Computed values

When Nb4Pb4C5Ge3 (P3m1) is calculated with rev-vdW-DF2, the computed band gap is 0.00 eV.
When niobium dicarbide (NbC2) (#191) is calculated with PBEsol, the lowest optical phonon at the zone centre (negative if imaginary) is -619.8 cm⁻¹.
We ran PBEsol on MgPb2Se2Te (Imm2) and found that its volume is 27.7 Å³ per atom.
We ran MACE-MPA-0+D3(BJ) (machine-learned potential) on zinc-blende CdTe (F-43m) (+0.5% uniaxial strain along [111]) and found that its energy relative to the unstrained cell is 0.129 meV/atom and its uniaxial stress, positive in tension is 0.227 GPa.